Simulation summary

PBEsol run on HfZrO4 [P21/m], (010) surface, 7.2 Å film finished: electron affinity = 2.47 eV
BLYP run on (100) HfPtGe2 surface [Pmn21, No. 31], 3.8 Å film finished: electron affinity = 3.79 eV
r2SCAN+rVV10 run on (110) chalcopyrite zinc tin antimonide surface, 4.4 Å film finished: electron affinity = 4.34 eV
revPBE run on Al2PAs [R3m], (11-20) surface, 9.9 Å film finished: electron affinity = 4.54 eV
PBEsol run on HgP4 [P21/c], (010) surface, 7.8 Å film finished: electron affinity = 4.52 eV
WC run on (11-20) PbSnTe2 surface [R-3m, No. 166], 9.0 Å film finished: electron affinity = 3.79 eV
PBE run on (001) ordered Sc0.8In0.2N surface [I4/m, No. 87], 4.5 Å film finished: electron affinity = 2.41 eV
HSE06@PBE run on ordered Hf0.5Zr0.5Se2 [C2/m, No. 12], 2D form, 2 layers finished: electron affinity = 4.78 eV
rVV10 run on boron nitride [P-6m2, No. 187], 2D form, 2 layers (remark: doubtful) finished: electron affinity = 1.42 eV; vs experiment: BN (cubic, F-43m): electron affinity -0.3 eV
vdW-DF-cx run on Mg3P2 [P-3m1], (11-20) surface, 12.4 Å film finished: electron affinity = 3.11 eV
r2SCAN run on (010) ordered Sn0.5Si0.5O2 surface [Cmmm, No. 65], 6.4 Å film finished: electron affinity = 5.47 eV
PBEsol run on (11-20) wurtzite aluminum nitride surface [P63mc, No. 186], 7.8 Å film finished: electron affinity = 3.03 eV; vs experiment: AlN (P63mc): electron affinity 1.9 eV